r²SCAN gives Ti$_{3}$Zr$_{5}$Ni$_{8}$ (I4/mmm, #139) (strained +1.5% in shear between [100] and [001]) a DOS near E$_{F}$ (about ±0.4 eV) of 1.062 states/eV per atom, a strain energy per atom of 0.297 meV per atom and a shear stress of 0.422 GPa. r²SCAN gives AsPO$_{4}$ (I4$_{1}$/a, #88) (at 6 GPa) a unit-cell edge length a of 4.624 Å, a mass density of 4.855 g cm⁻³, an average nearest-neighbor distance of 1.653 Å and an average distance from the As site to its 4 nearest neighbors of 2.185 Å. LC-ωPBE predicts that SnTi$_{2}$Cd$_{2}$O$_{8}$ (C2/m, #12) has a computed E$_{g}$ (direct) of 10.07 eV. r²SCAN predicts that CoPdSi2 (Pmc21) has a volume per atom of 13 Å^3/atom. PBEsol predicts that GaV$_{6}$Ta$_{4}$Si (P-3m1, #164) has a volume per atom of 14 Å^3/atom. LDA gives NbHfC$_{2}$ (P4/mmm, #123) a DOS near E$_{F}$ (about ±0.2 eV) of 0.294 states/eV per atom and a Fermi-surface average of v$_{F}$ of 7.143 10⁵ m/s. PBEsol predicts that AgLa$_{4}$S$_{7}$ (C2/m, #12) (under biaxial strain of -1.2% in the (010) plane) has a volume per atom of 24 Å^3/atom. PBEsol gives TlInF$_{6}$ (R-3, #148) an electron effective mass of 0.52 mₑ. r²SCAN gives Be$_{2}$Ge$_{2}$P$_{3}$Bi (C2, #5) a bulk modulus of 77 GPa. PBEsol+DMFT predicts that GaFeSi$_{2}$ (Cmcm, #63) has a maximum long-time d-shell magnetic moment in the paramagnetic phase of 0.091 μ_B, a largest instantaneous d-shell magnetic moment of 1.600 μ_B and a quasiparticle mass enhancement 1/Z of 1.162. SevenNet-0 (machine-learned potential) gives Sc$_{2}$OS$_{2}$ (P4/nmm, #129) (under biaxial strain of +3.6% in the (001) plane) a strain energy per atom of 24.33 meV per atom and a half-trace of the in-plane stress tensor (compression negative) of 5.870 GPa. EAM (force field) gives Co$_{12}$Pt$_{3}$Fe (P4/mmm, #123) a lowest zone-center optical phonon frequency (negative if imaginary) of 59.87 cm-1. HSE06 predicts that Pt3Ni5Ge3Si5 (Cm) (at 6 GPa) has a computed bandgap energy of 0.0 eV. TM predicts that Heusler AlCo$_{2}$Ta has a magnetic moment of 0.5 μ_B/atom. When it is measured, the saturation moment per atom is 0.375 μB (L2_1). SevenNet-0 (machine-learned potential) gives FePt2Ni8 (C2/m) a formation enthalpy of 0.0 eV atom⁻¹. BLYP gives YInTi2O7 (Imma) (remark: doubtful: it includes the strain energy of another functional's geometry) a formation enthalpy of -3.0 eV atom⁻¹. PBEsol predicts that CdHg3S2TeSe (Amm2) has a volume per atom of 28 Å^3/atom. PBEsol+SOC predicts that NiMnCoFe$_{3}$ (P4mm, #99) has a magnetic moment of 1.8 μ_B/atom. LDA predicts that CoPtGeSi (P4mm, #99) has a lowest zone-center optical phonon frequency (negative if imaginary) of 130.9 cm-1. PET-MAD-S 1.6 (machine-learned potential) predicts that Hg$_{3}$Cd$_{4}$S$_{6}$Se (R3m, #160) has a volume per atom of 26 Å^3/atom. HSE06+D3 gives FeAuClBr$_{3}$ (P1, #1) a volume per atom of 34 Å^3/atom. PBEsol predicts that iron arsenide (I4$_{1}$md, #109) has a magnetic moment of 0.7 μ_B/atom. HSE06 predicts that RbHg2ScTe4 (No. 23) ([010]–[100] shear strain: +1.5%) has a computed bandgap energy of 2.1 eV. HSE06 predicts that CaCu2Se2 (P-3m1) (remark: doubtful: it includes the strain energy of another functional's geometry) has a formation enthalpy of -1.0 eV atom⁻¹.